Compound & System & Method & Remark & Total EI cross section (100 eV) [Å²] & Total EI cross section (200 eV) [Å²] & Total EI cross section (500 eV) [Å²] & Total EI cross section (1000 eV) [Å²] \\
\hline
gaseous TaCl5(thf) & name: pentachloro(tetrahydrofuran)tantalum & binary-encounter-Bethe (BEB) theory on G0W0 levels//ωB97X-D3(BJ) & not checked against measurements & 33.0 & 25.8 & 15.0 & 9.02 \\